Within r²SCAN+rVV10 with HSE06 band edges, a film of tetragonal Bi2O2Te(112) on monoclinic Bi2O3(010) is found to have a valence offset (film less substrate) of 1.75 eV.
Within r²SCAN+rVV10 with dielectric-dependent hybrid r²SCAN band edges, F-43m GaP(110) on F-43m CuCl(110) (remark: not checked against measurements) is found to have a valence offset (film less substrate) of 0.58 eV and a conduction offset (film less substrate) of -0.16 eV.
Within r²SCAN+rVV10 with HSE06 band edges, a film of zircon-type NbBO4(100) on cubic HfO2(111) is found to have a valence offset (film less substrate) of 0.00 eV and a conduction offset (film less substrate) of -1.13 eV.
a film of orthorhombic BiNbO4(010) on λ-NdBO3(011) was studied in r²SCAN+rVV10 with HSE06 band edges (remark: 4f levels left out), where its valence offset (film less substrate) equals 0.52 eV and its conduction offset (film less substrate) equals -1.76 eV.
a film of hexagonal MoS2(0001) on SiC(111)B (F-43m) was studied in r²SCAN+rVV10 with HSE06 band edges, where its valence offset (film less substrate) equals 0.03 eV and its conduction offset (film less substrate) equals -0.75 eV.
Within r²SCAN+rVV10 with HSE06 band edges, a film of tetragonal SnF4(001) on monoclinic Ag2SiS3(001) is found to have a valence offset (film less substrate) of -4.77 eV and a conduction offset (film less substrate) of -1.73 eV.
Within r²SCAN+rVV10 with HSE06 band edges, 6H SiC(0001)B on P-3m1 PtS2(0001) is found to have a valence offset (film less substrate) of 0.09 eV and a conduction offset (film less substrate) of 1.81 eV.
a film of cubic Ge(110) on tetragonal AlInP2(100) [zincblende (110)], coincidence cell 3 was studied in r²SCAN+rVV10 with HSE06 band edges (remark: this method missed its lab check), where its valence offset (film less substrate) equals 1.31 eV and its conduction offset (film less substrate) equals -0.21 eV.